DFT results

V_O with added N near the a-SiO$_{2}$/a-InGaZnO$_{4}$ interface, 5.6 angstroms inside the SiO$_{2}$ (amorphous) from interface 1
functional: TASK
remark: one site in one model; shallow levels aren't counted; includes a wider rearrangement of the stack; a charge that is stable in HSE06 wasn't tried in r2SCAN
energetically favored charge state with the Fermi level at the top of the valence band of amorphous InGaZnO$_{4}$: 3 e
stable charge q with the Fermi energy at the amorphous InGaZnO$_{4}$ conduction-band edge: -1 e